Crystal	Symmetry	Functional	Result
BaC2	C2/c	PET-OMat-S (machine-learned potential)	G_VRH 11.19 GPa; polycrystalline Young's modulus (Hill) 30.63 GPa; ν_H 0.369; polycrystalline longitudinal sound velocity 3.791 km s⁻¹; polycrystalline shear wave velocity 1.729 km s⁻¹; Debye temperature Θ_D from the average sound velocity 201.5 K
intermetallic PdNi₂Al	P4/mmm, #123	PET-OMat-S (machine-learned potential)	G_VRH 66.22 GPa; polycrystalline Young's modulus (Hill) 176.9 GPa; stiffness matrix element C11 224.4 GPa; stiffness matrix element C12 171.8 GPa; stiffness matrix element C13 146.8 GPa; stiffness matrix element C33 234.8 GPa